{"compound": "TiN(100) slab, bare before N was replaced by 2 O at 5.6 per nm²", "system": "recoil ejection of Ti from the surface, kick along the outward normal to the Ti atom, which has 1 Ti-N and 4 Ti-O bonds to the surface and is outermost, 0.71 nm² cell at 0 K, one trajectory after a recoil of 14.67 eV", "method": "r²SCAN molecular dynamics", "restoring force on Ti at 7.14 fs [eV/Å]": 3.46, "restoring force on Ti at 14.86 fs [eV/Å]": 6.84, "restoring force on Ti at 22.29 fs [eV/Å]": 6.48, "restoring force on Ti at 33.24 fs [eV/Å]": 3.46, "restoring force on Ti at 46.69 fs [eV/Å]": 2.35, "restoring force on Ti at 59.98 fs [eV/Å]": 1.80}
{"compound": "bare C54-TiSi2(001)", "system": "recoil ejection of Ti from the surface, kick along the outward normal to the Ti atom, which has 2 Ti-Ti and 8 Ti-Si bonds to the surface and lies 0.07 Å below the highest atom, 1.57 nm² cell at 0 K, one trajectory after a recoil of 7.239 eV", "method": "r²SCAN molecular dynamics", "restoring force on Ti at 9.79 fs [eV/Å]": 2.63, "restoring force on Ti at 20.92 fs [eV/Å]": 2.30, "restoring force on Ti at 33.46 fs [eV/Å]": 2.34, "restoring force on Ti at 45.49 fs [eV/Å]": 1.96, "restoring force on Ti at 62.5 fs [eV/Å]": 1.53, "restoring force on Ti at 79.49 fs [eV/Å]": 1.09}